| crystal | symmetry | case | method | lowest zone-center optical phonon frequency (negative if imaginary) [cm^-1] |
|---|---|---|---|---|
| ordered Si₀.₅Sn₀.₅ | Fm-3m | -1.5% biaxial strain parallel to (001) | GGA-PBE | 169.4 |
| In₃GaAs₂Bi₂ | P-4m2 | - | PBEsol+D3 | 22.60 |